Simulation summary

| Compound | Space group | System | Functional | Remark | Result |
|---|---|---|---|---|---|
| Li₄NF | No. 88 | C-for-N substitution (CN), 1 in 8 | PBE | - | theoretical width of the largest electronic gap close to E_F 1.256 eV; theoretical gap between the highest occupied and lowest unoccupied levels 0.315 eV |
| NbIrGe | No. 62 | (010)-oriented surface, 5.9 Å film | PBE | - | density of states within about 0.2 eV of the Fermi energy 0.827 states/eV per atom |
| Zr₂TiN₃ | No. 71 | - | PBE | - | heat of formation -1.71 eV atom⁻¹ |
| SiGe | No. 166 | (112̄0)-oriented surface, 9.9 Å film, hydrogen-capped | SevenNet-0 (machine-learned potential) | - | surface formation energy with respect to the bulk and H₂ molecules 0.117 J/m² |
| SnGe₂Si₅ | No. 156 | Al-for-Ge substitution (AlGe) (next to 1 Ge and 3 Si), 1 in 8 | LDA | doubtful: it includes the strain energy of another functional's geometry | ΔE_sub 0.20 eV |
| Hf₂GeSiO₈ | No. 82 | Bi-for-Hf substitution (BiHf) (site 2 of 2), 1 in 4 | PBE | doubtful | total spin magnetic moment of the cell 0.000 μB; largest on-site spin moment 0.000 μB |
| Cs₂PdPt₂Se₄ | No. 69 | - | LDA | - | theoretical energy band gap 0.63 eV |
| SnGeO₄ | No. 7 | Al-for-Ge substitution (AlGe), 1 in 4 | r2SCAN | doubtful | ΔE_sub -0.82 eV |